DFT-r2SCAN gives Al_Ni at the Si-terminated NiSi2(111)/Ta-terminated WC-type TaN(0001) coincidence interface (substituting at the Ni site of greatest compression, areal density one solute per 0.88 nm², 7:12 cell matching, rotation angle 10.9°, TaN in-plane strains of -1% and -1%) (remark: not checked against measurements; an idealized interface, with no sites tried inside the TaN; the solute relaxes over 1 Å off that site) an energy of the segregated solute minus that of the solute on a substitutional site in bulk NiSi2 of -0.26 eV.
DFT-r2SCAN predicts that Cl substituting for Si at the coincidence interface of Si-terminated NiSi2(111) with Si-terminated 3C-SiC(111) (substituting on the most compressed Si site, one solute atom per 1.13 nm², matched at 9:13 surface cells, rotated by 13.9°, SiC strained by 2.9% and 2.9%) (remark: not checked against measurements; an idealized interface, with no sites tried inside the SiC) has an energy of the segregated solute minus that of the solute on a substitutional site in bulk NiSi2 of 1.10 eV.